formula & system & method & remark & result \\
\hline
*CHCHO → *C$_{2}$H$_{2}$ + *O over Ru(10-11) & - & harmonic transition-state theory on optB88-vdW//rev-vdW-DF2 & the same calculation in rev-vdW-DF2 missed its lab check on barriers & log10 k$_{f}$(200 °C) in s⁻¹ 7.3; log10 k$_{f}$(300 °C) in s⁻¹ 8.3; log10 k$_{f}$(400 °C) in s⁻¹ 9.1; log10 of the backward rate constant in site⁻¹ s⁻¹ at 300 °C and unit coverages -0.3 \\
Mo(CO)6(a) → Mo(CO)5(a) + CO(a) on oxygen-precovered molybdenum (110) at 4.6 O nm⁻² & slab area 1.75 × 10⁻¹⁴ cm² per cell & harmonic transition-state theory on rev-vdW-DF2 & this method missed its lab check on clean surfaces' barriers; may be too fast, as any rise to the separated fragments isn't counted & log10 k$_{f}$(200 °C) in s⁻¹ 9.2; log10 k$_{f}$(300 °C) in s⁻¹ 9.7; log10 k$_{f}$(400 °C) in s⁻¹ 10.1; decadic logarithm of the reactive sticking coefficient at 300 °C in the absence of blocking by the layer 0.0 \\
*SiF$_{4}$ → *SiF$_{3}$ + *F over Ir(111) & - & harmonic transition-state theory on rev-vdW-DF2 & this method missed its lab check on barriers & log10 k$_{f}$(200 °C) in s⁻¹ 1.5; log10 k$_{f}$(300 °C) in s⁻¹ 3.3; log10 k$_{f}$(400 °C) in s⁻¹ 4.6; log10 of the backward rate constant in site⁻¹ s⁻¹ at 300 °C and unit coverages 7.8; log₁₀ of the surface reaction probability per collision from the gas phase at 300 °C -9.9 \\
reaction Rh(acac)(CO)2* → Rh(CH3C(O)CHC(CH2)O)(CO)2* + H* on Rh(111) precovered with 1.3 acac per nm² & 1.57 nm² cell, acac: acetylacetonate & harmonic transition-state theory on optB88-vdW//rev-vdW-DF2 & the same calculation in rev-vdW-DF2 missed its lab check on clean surfaces' barriers; may be too fast, as any rise to the separated fragments isn't counted & log10 k$_{f}$(200 °C) in s⁻¹ 7.9; log10 k$_{f}$(300 °C) in s⁻¹ 8.8; log10 k$_{f}$(400 °C) in s⁻¹ 9.4; decadic logarithm of the reactive sticking coefficient at 300 °C in the absence of blocking by the layer 0.0 \\